Computed values

the gas-phase dissociation GaMe2(NCO)⁻ → GaMe2⁻ + NCO was studied in ωB97M-V//ωB97X-D3(BJ) (remark: not checked against measurements), where its fragmentation energy at 0 K equals 4.19 eV.
Within transition-state theory on HSE06-D3(BJ)//r2SCAN+rVV10, the reaction Si-H* + AlMe2(OiPr) → Si-Me* + AlHMe(OiPr) (ligand's swap with surface hydrogen) on Si(100)-(2×1), with one H on each dimer atom (1.18 nm² cell) (remark: not checked against measurements) is found to have a log10 k for the surface reaction of the adsorbed reactant (k in s⁻¹, 100 °C) of -2.9, a log10 k for the surface reaction of the adsorbed reactant (k in s⁻¹, 200 °C) of 0.1, a log10 k for the surface reaction of the adsorbed reactant (k in s⁻¹, 300 °C) of 2.1 and a log10 k for the surface reaction of the adsorbed reactant (k in s⁻¹, 400 °C) of 3.5.
NH2 adsorbate on a clean CoSi2(111) substrate ending in a Si/Co/Si trilayer (coverage 0.91 per nm², intact) was studied in vdW-DF2, where its shortest bond from adsorbate N to surface Si equals 1.80 Å.
polar orthorhombic (Pca21) ZrO2 with Al on 3.12% of the cation sites, Gd on 3.12% of the cation sites and compensating vacancies on 1.56% of the O sites (stress-free, one quasi-random Zr30AlGdO63 cell, uniform polarization reversal through the tetragonal structure) was studied in r²SCAN (remark: the same calculation in r2SCAN+rVV10 missed its lab check; real films switch at far lower fields), where its theoretical intrinsic coercivity from the steepest slope of the polarization-reversal path, forward equals 8.8 MV/cm and its intrinsic coercive field from the maximum slope of the switching path, backward equals 7.4 MV/cm.
the gas-phase DEA pathway from LaCl2(NCO) to the fragment anion NCO⁻ and its neutral counterpart LaCl2 was studied in r2SCAN-D4//ωB97X-D3(BJ) (remark: not checked against measurements), where its thermochemical threshold at 0 K equals 1.73 eV.
Within rev-vdW-DF2, the reaction SiH* → H* + Si* on Mo(110) precovered with 14.3 Si per nm² (1.12 nm² cell) (remark: the surface itself rearranges) is found to have a Si-H bond length in the transition state (breaking bond) of 2.00 Å, a TS imaginary mode frequency with a frozen slab (absolute value) of 309 cm-1, a net QTAIM charge on the adsorbate in the transition state of -0.63 e and a change in forward activation energy on including zero-point energy of -0.05 eV.
The point defect N_i in 3C-SiC in F-43m (in the lowest form on its migration path) was studied in GGA-PBEsol (remark: a rival form or path lies close; not checked against measurements), where its lowest principal value of the force dipole tensor at defect charge q = 0 (positive when it dilates the crystal) equals 8.5 eV, its median of the three elastic dipole tensor eigenvalues for the defect with charge 0 (positive when the crystal tends to expand) equals 11.3 eV and its largest principal value of the elastic dipole tensor in charge state 0 (positive for lattice expansion) equals 26.5 eV.
the removal of SiH3 from gaseous Se(SiH3)2 to leave Se(SiH3) was studied in r2SCAN-D4//ωB97X-D3(BJ) (remark: not checked against measurements), where its bond cleavage energy at 0 K equals 3.12 eV.